First-principles data

ZrSe<sub>2</sub> (Pca2<sub>1</sub>) by LAK => calculated bandgap energy 1.08 eV [experiment: ZrSe2 (C6 (CdI2 type), P-3m1): optical gap = 1.2 eV (298 K)]
RuCuAl4 (P4/nmm), +2% biaxial strain in the (001) plane, other dimensions held by r2SCAN => calculated bandgap energy 0.00 eV
W4S7Te (Cm), +1.6% uniaxial strain along [100], other dimensions held by GFN1-xTB (tight binding) => calculated bandgap energy 1.47 eV
AgBP<sub>2</sub>S<sub>6</sub>, nanosheet, -0.75% equibiaxial in-plane strain by PBE => calculated bandgap energy 1.26 eV
Ge<sub>2</sub>Sc<sub>2</sub>Te<sub>5</sub> (P-3m1), +3% uniaxial deformation along [1-100] by HSEsol => calculated bandgap energy 0.96 eV
ordered Ta<sub>1.5</sub>Nb<sub>0.5</sub>O<sub>5</sub> (Amm2), biaxially strained by +1.6% in the (001) plane by PBE0@PBE => calculated bandgap energy 5.11 eV
GeS<sub>2</sub> (P4<sub>2</sub>/nmc) by HSE06 => calculated bandgap energy 2.24 eV [experiment: GeS2 (phase not stated): band gap = 3.4 eV]
Lu2O3 (R-3c) by HSE06@PBE => calculated bandgap energy 6.18 eV [experiment: Lu2O3 (Ia-3): band gap = 5.5 eV]